DFT results

compound  symmetry  case  theory  E_vac − E_F [eV]
(010) intermetallic Ta3Mo surface  P2_1/m  slab thickness = 9.2 Å  DFT (PBEsol)  4.77
CrB  -  (100) film, about 9 Å thick, with Mo for the outermost Cr  r2SCAN meta-GGA  4.57
(110) intermetallic CaYPt2 surface  P4/mmm  slab thickness = 12.2 Å  vdW-DF-C09  2.82
intermetallic NbRuRhAl  -  (110)-cut slab, about 8 Å thick, with titanium in place of the outermost aluminum  HSE06 hybrid DFT  4.62
PtNi2Ga  I-4m2  (100) surface, 3.7 Å film  optB88-vdW  4.84
HfTiVSe6 (hafnium titanium vanadium selenide)  Cm  two-dimensional crystal, 2L  r2SCAN meta-GGA  5.83
intermetallic WRh8  -  (110)-cut slab, thickness ≈ 11 Å, indexed as {100} in the underlying cubic cell, Pt substituted for the outermost Rh  DFT (PBEsol)  5.37
intermetallic BaCa3Pd  -  (10-10)-cut slab, ~14 Å thick, indexed on the ordered crystal's axes  HSE06 hybrid DFT  2.53